clean Si(100)-p(2×2) asymmetric-dimer surface after addition of 13.5 F/nm², one impact of a neutral 25 eV Ne atom, at normal incidence onto a 0 K slab, aimed 0.1 Å from the highest Si, flight line 1.30 Å from F (height 0.8 Å above the top) and 1.50 Å from F (height 0.6 Å above the top)
functional: RPBE molecular dynamics
remark: not checked against measurements; one trajectory, not a mean
kinetic energy of the reflected Ne: 5.69 eV
share of its energy that the reflected Ne keeps: 22.8 %